First-principles data

compound  case  theory  remark  initial-state Ga 1s core-level binding energy shift relative to the Ga average in the defect-free film [eV]  initial-state ΔBE(Ga 1s) vs. the same atom without the defect [eV]
low-density amorphous InGaZnO4 (5.24 g/cm³)  Ga atom (bonded to 4 O; 3.24 Å from the defect) at interstitial H (charge +1; as a hydroxyl; nearest metals Ga at 2.4 Å, Zn at 2.5 Å, In at 2.9 Å, Zn at 2.9 Å and Zn at 3.0 Å)  r²SCAN  not checked against measurements; a learned potential made the glass; includes a lasting rearrangement of the glass; without the cell's charged background, about 0.2 eV higher per unit of positive charge; with the core hole its sign may differ  -0.23  0.02